First-principles data

Crystal, Space group, System, experimental value, Functional, Remark, Result
L12 PdCu3, Pm-3m, "(111) surface, 8.6 Å film", -, DFT-PBE, -, surface energy 1.3 J m⁻²
β-Ag2Te, P21/c, "(010) surface, 9.1 Å film", -, DFT-PBE, -, mean nearest-neighbor separation 2.785 Å; slab thickness d between the centres of the outermost atoms 8.532 Å; closest atom–atom distance 2.739 Å
H1 Li1, Fm-3m, "(001)-oriented surface, 16.1 Å film", -, rSCAN, -, conduction band minimum below the vacuum level 1.6 eV
rutile GeO2, -, "(100)-oriented surface, 6.7 Å film", "bulk GeO2 (rutile, P42/mnm): band gap = 4.68 eV", DFT-PBE, -, theoretical smallest valence-to-conduction band gap at the same k-point 2.230 eV
scheelite-type HfGeO4, -, "(001)-oriented surface, 10.4 Å film", -, DFT-PBEsol, -, surface energy 1.1 J m⁻²
Au1 I4 Tl1, P2_1/c, "atomically thin sheet, 1 layer", -, rev-vdW-DF2, -, formation energy per atom -0.4 eV atom⁻¹
LiZnPTe3Se, P1, -, -, optB86b-vdW, doubtful: it includes the strain energy of another functional's geometry, "E_mix (ref. LiZnPTe4 and LiZnPSe4, both I-4) 3.277 meV/atom"
Ge3 Ir1 La1, I4mm, -, -, DFT-r2SCAN, -, formation energy per atom -0.8 eV atom⁻¹
Cd1 Na2 S4 Sn1, I-42m, "(001)-oriented surface, 9.9 Å film", -, PBE+D3(BJ), -, theoretical smallest valence-to-conduction band gap at the same k-point 0.450 eV
Al1 N3 Sc2, Immm, -, -, DFT-PBEsol, -, lattice constant a 3.061 Å; lattice parameter b 4.419 Å; cell parameter along the c axis 9.157 Å
anti-CdI2-type Ag2O, -, "neutral O vacancy, 27-atom cell", -, DFT (LDA), -, D(E) averaged from about 0.4 eV below to about 0.4 eV above EF 0.427 states/eV per atom
ordered RuGe0.5Si0.5, P4/mmm, "(110)-oriented surface, 8.3 Å film", -, DFT-r2SCAN, -, vacuum work function 4.8 eV
full-Heusler Co2FeAl, -, "Ni at the Fe position, 1 in 8", -, DFT-PBE, "doubtful: the average over energy may be far from the value at the Fermi level itself, and can even change the other way", spin polarization ratio near the Fermi energy -9.26 %
FePtPdNi, Pmmm, "Co substituting for Pt, 12.5% Co", -, DFT-PBEsol, -, D(E) averaged from about 0.4 eV below to about 0.4 eV above EF 0.916 states/eV per atom; spin polarization ratio near the Fermi energy -49.09 %; total spin moment per cell 37.99 μ_B; maximum site-projected spin moment 3.102 μ_B
Bi1 Ge1 Sb1 Te4, -, "neutral Te vacancy (next to 3 Bi and 3 Ge) in a sheet, 28-atom cell, from the pure elements", -, DFT-PBE, doubtful: it includes the strain energy of another functional's geometry, formation energy 1.2 eV
N1 Zr2, P4_2/mnm, "(001)-oriented surface, 8.2 Å film", -, DFT-r2SCAN, -, D(E) averaged from about 0.2 eV below to about 0.2 eV above EF 0.820 states/eV per atom
ordered In0.8Al0.2P0.6Sb0.4, R3m, "(11-20)-oriented surface, 4.3 Å film", -, DFT-PBEsol, -, theoretical smallest valence-to-conduction band gap at the same k-point 1.705 eV
ordered WS1.25Se0.75, P3m1, "Cl at the S position (site 4 of 5), 1 in 15", -, PBE+D3(BJ), -, energy of substitution 1.7 eV
orthorhombic PtSi, -, "(010)-oriented surface, 5.4 Å film", -, DFT-PBE, -, mean nearest-neighbor separation 2.396 Å; slab thickness d between the centres of the outermost atoms 3.502 Å; closest atom–atom distance 2.382 Å
hexagonal Mg2Ni, -, -, -, DFT-r2SCAN, -, D(E) averaged from about 0.4 eV below to about 0.4 eV above EF 0.477 states/eV per atom
ordered Sn0.4Ge0.6, Cm, "Sb at the Ge position (site 5 of 6), 8.33% Sb", -, PBE+D3, -, D(E) averaged from about 0.4 eV below to about 0.4 eV above EF 0.163 states/eV per atom
orthorhombic AgAlO2, -, "(010)-oriented surface, 10.3 Å film", -, HSE06@PBE, -, theoretical smallest valence-to-conduction band gap at the same k-point 2.493 eV
Au4 Lu3 Sc1 Sn4, P-43m, -, -, PET-OMAD-S (machine-learned potential), -, formation energy per atom -0.8 eV atom⁻¹
Al3 As2 N1, I-4m2, "(100)-oriented surface, 3.8 Å film", -, revTPSS, -, E_vac − E_VBM 5.0 eV